Q: What does HSE06+D3(BJ) give for AgCoCl3 in Cmc21?
A: The calculated band gap is 3.29 eV.

Task: estimate the r2SCAN meta-GGA result for VNb₂TaN₄ in No. 25 ((001) biaxial strain, ε = +2%).
Answer: calculated band gap 0.00 eV

Task: estimate the r2SCAN meta-GGA result for Ir₄V₂Ti₂ScY in No. 21 ((001) biaxial strain, ε = -4.5%).
Answer: calculated band gap 0.00 eV

Q: What does r2SCAN meta-GGA give for VHfSb in No. 139 ((110) biaxial strain, ε = -0.5%)?
A: The density of states within about 0.2 eV of the Fermi level is 0.506 states/eV per atom, the energy relative to the unstrained cell is 1.025 meV/atom and the mean in-plane stress, positive in tension is -1.759 GPa.